Calculated properties

GeTcO4 (P2_1/c) by HSE06 -> largest atomic magnetic moment 1.70 Bohr magnetons, spontaneous magnetization 0.00 T, FM stabilisation energy against the most favourable competing order -100 meV per magnetic atom
PtMnS4 (Imma) by r2SCAN -> largest atomic magnetic moment 3.04 Bohr magnetons, spontaneous magnetization 0.00 T, FM stabilisation energy against the most favourable competing order -25 meV per magnetic atom
OsSbO4 (P2_1/m) by r2SCAN -> largest atomic magnetic moment 0.83 Bohr magnetons, spontaneous magnetization 0.00 T, FM stabilisation energy against the most favourable competing order -137 meV per magnetic atom
FeBi2Te5 (P2/m) by r2SCAN+rVV10 -> largest atomic magnetic moment 3.02 Bohr magnetons, spontaneous magnetization 0.00 T, abs((N_↑ − N_↓)/(N_↑ + N_↓)) at E_F 25 %, FM stabilisation energy against the most favourable competing order -62 meV per magnetic atom
SnNi8 (I4/mmm) by r2SCAN -> largest atomic magnetic moment 0.66 Bohr magnetons, spontaneous magnetization 0.47 T, abs((N_↑ − N_↓)/(N_↑ + N_↓)) at E_F 60 %, FM stabilisation energy against the most favourable competing order 26 meV per magnetic atom
TiCo3Y4O14 (R-3m) by r2SCAN+U (remark: the magnetic order is undecided) -> largest atomic magnetic moment 1.13 Bohr magnetons, spontaneous magnetization 0.05 T, FM stabilisation energy against the most favourable competing order -6 meV per magnetic atom
VIrBi2Te6 (P-1) by r2SCAN+rVV10 -> largest atomic magnetic moment 1.23 Bohr magnetons, spontaneous magnetization 0.00 T, abs((N_↑ − N_↓)/(N_↑ + N_↓)) at E_F 0.00 %, FM stabilisation energy against the most favourable competing order -38 meV per magnetic atom
CdCo4Zr (F-43m) by r2SCAN -> largest atomic magnetic moment 1.76 Bohr magnetons, spontaneous magnetization 0.83 T, abs((N_↑ − N_↓)/(N_↑ + N_↓)) at E_F 67 %, FM stabilisation energy against the most favourable competing order 44.7 meV per magnetic atom
SrCuRuO5 (C2/c) by r2SCAN -> largest atomic magnetic moment 1.50 Bohr magnetons, spontaneous magnetization 0.00 T, FM stabilisation energy against the most favourable competing order -78 meV per magnetic atom
MnAs (P63/mmc) by r2SCAN -> largest atomic magnetic moment 3.96 Bohr magnetons, spontaneous magnetization 1.29 T, abs((N_↑ − N_↓)/(N_↑ + N_↓)) at E_F 49 %, FM stabilisation energy against the most favourable competing order 43 meV per magnetic atom [lab value: MnAs (NiAs type, P63/mmc): ordered moment 3.5 μB (powder, for Mn, 130 K, magnetic form factor extrapolated to zero scattering vector, neutron diffraction); MnAs (hexagonal, P63/mmc): saturation magnetisation 0.842 T]
Mn2GeWO6 (P-1) by r2SCAN+U -> largest atomic magnetic moment 4.18 Bohr magnetons, spontaneous magnetization 0.00 T, FM stabilisation energy against the most favourable competing order -56 meV per magnetic atom
MnCeCl6 (P2/c) by r2SCAN+U -> largest atomic magnetic moment 4.45 Bohr magnetons, spontaneous magnetization 0.00 T, FM stabilisation energy against the most favourable competing order -1 meV per magnetic atom
Re4La2SrO12 (Pmm2) by HSE06 -> largest atomic magnetic moment 1.46 Bohr magnetons, spontaneous magnetization 0.56 T
Al8Ni5Na5O24 (Amm2) by r2SCAN (remark: the magnetic order is undecided) -> largest atomic magnetic moment 1.98 Bohr magnetons, spontaneous magnetization 0.08 T, abs((N_↑ − N_↓)/(N_↑ + N_↓)) at E_F 95 %, FM stabilisation energy against the most favourable competing order 0.0 meV per magnetic atom
SnNbF6 (P-1) by r2SCAN+rVV10 (remark: the magnetic order is undecided) -> largest atomic magnetic moment 0.47 Bohr magnetons, spontaneous magnetization 0.09 T, FM stabilisation energy against the most favourable competing order 0.0 meV per magnetic atom
BeIrFe2 (P4/nmm) by r2SCAN -> largest atomic magnetic moment 2.81 Bohr magnetons, spontaneous magnetization 1.42 T, abs((N_↑ − N_↓)/(N_↑ + N_↓)) at E_F 34 %, FM stabilisation energy against the most favourable competing order 20 meV per magnetic atom